DFT results

crystal	space group	system	method	remark	result	expt.
ordered Ga$_{2}$Se$_{2.5}$S$_{0.5}$	Cm	-	PET-MAD-S 1.6 (machine-learned potential)	-	B$_{0}$ 23 GPa	-
ordered In$_{0.5}$Ga$_{0.5}$P	Cmmm	at 6 GPa	B1WC	-	calculated band gap 1.91 eV	In0.5Ga0.5P (phase not stated) at ambient pressure: band gap = 1.8 eV
ordered MnS$_{0.5}$Te$_{0.5}$	Pmn2$_{1}$	at 1.5 GPa	r2SCAN	-	cell parameter a 4.212 angstrom; unit-cell edge length b 8.537 angstrom; lattice parameter c 5.829 angstrom; volumetric mass density 4.271 g cm⁻³; average nearest-neighbor distance 2.499 angstrom; average distance from the Mn site to its 4 nearest neighbors 2.584 angstrom	-
Ga2 Sc1	P2$_{1}$/m	-	PET-OMAD-S (machine-learned potential)	-	highest Γ-point phonon frequency of the simulation cell 264.0 cm^-1	-
Al2 Mo1 Ti3	P4/mmm	-	r²SCAN+rVV10	-	N(E) within ~0.2 eV of E$_{F}$ 0.602 states/eV per atom	-
Cl6 Ir1 Li1 Tl2	I4/m	-	PET-MAD-S 1.6 (machine-learned potential)	without LO-TO splitting	highest Γ-point phonon frequency 329 cm^-1	-
CaZrSe2	P63/mmc	-	r2SCAN	-	volumetric mass density 5.282 g cm⁻³; average nearest-neighbor distance 2.818 angstrom; cell parameter a 3.814 angstrom; lattice parameter c 14.44 angstrom; average distance from the Ca site to its 6 nearest neighbors 2.908 angstrom	-
O6 Ru1 Sr2 Zn1	I4/m	-	r2SCAN	-	calculated band gap 0.00 eV	-
Ge1 Pb1 Si2 Sn4	Cm	-	r²SCAN+SOC	-	N(E) within ~0.2 eV of E$_{F}$ 0.071 states/eV per atom	-
As2 Ga5 N2 Sb1	R3m	-	r2SCAN	without LO-TO splitting	highest Γ-point phonon frequency 616 cm^-1	-
Al2 As1 Ga1 P2	I$\bar{4}$m2	-	PBEsol	-	B$_{0}$ 81 GPa	-
Cu3 K1 Se2	P$\bar{3}$m1	-	r2SCAN	without LO-TO splitting	highest Γ-point phonon frequency 338 cm^-1	-
ordered Ti$_{0.25}$Hf$_{0.25}$Zr$_{0.5}$	P4/mmm	-	PBEsol	-	resistivity–mean free path product in the basal plane 5.932 10⁻¹⁶ Ω m²; out-of-plane (c-axis) ρλ product 5.982 10⁻¹⁶ Ω m²	-
Lu1 S4 Ta1	C2/c	+1.5% uniaxial strain parallel to [001]	PBEsol	-	strain-induced change in total energy 1.828 meV per atom; longitudinal stress in uniaxial tension (+) or compression (−) 1.936 GPa	-
CsInO2	R3m	-	TM	-	formation enthalpy -1.58 eV per atom	-
Co2 Hf1 Si2	I4/mmm	-3% equibiaxial strain in (100)	BLYP	-	N(E) within ~0.2 eV of E$_{F}$ 0.612 states/eV per atom; strain-induced change in total energy 25.63 meV per atom; mean biaxial stress (tension positive) -10.22 GPa	-